formula	space group	method	index of refraction at 589 nm for light polarized 7° from the c-axis	refractive index at 589 nm for light polarized along b	refractive index at 589 nm for light polarized almost perpendicular to the bc plane
Cs4Zr3Se14	C2/c	r2SCAN+rVV10 shifted to the HSE06 gap	2.63	2.70	3.11